First-principles data

We ran r2SCAN on Ce-doped β-Ga2O3 (C2/m, 4.17% of Ga sites substituted, 1.6×10²¹ cm⁻³) (periodic array of neutral dopants, site beside 6 O, at the undoped r2SCAN lattice, site symmetry m, no spin-orbit coupling) (remark: not checked against measurements; dopant states pin the Fermi level, so the carrier count is an estimate) and found that its mean energy of the lowest majority-spin Ce f level in the conduction band (above the valence band edge) is 3.68 eV, its bottom of the lowest majority-spin Ce f level in the conduction band (above the valence band edge) is 3.67 eV, its top of the lowest majority-spin Ce f level in the conduction band (above the valence band edge) is 3.68 eV, its filling of the lowest majority-spin Ce f level in the conduction band is 81 % and its share on Ce of the lowest majority-spin Ce f level in the conduction band is 98 %.